Simulation summary

Ti-doped ZnO (P63mc, 6.25% of Zn sites substituted, 2.6×10²¹ cm⁻³), neutral dopant array, unrelaxed cell (undoped r2SCAN lattice), site symmetry m, SOC off
functional: TASK on r2SCAN geometries
remark: not checked against measurements; another form is close in energy, and other methods may prefer it
mean energy of the lowest Ti d resonance in the majority spin channel of the conduction band relative to the VBM: 2.98 eV
bottom of the lowest majority-spin Ti d level in the conduction band, above the valence band edge: 2.91 eV
top of the lowest majority-spin Ti d level in the conduction band above the valence band edge: 3.08 eV
occupancy of the lowest majority-spin Ti d level in the conduction band: 100 %
titanium share of the lowest majority-spin Ti d band in the conduction band: 84 %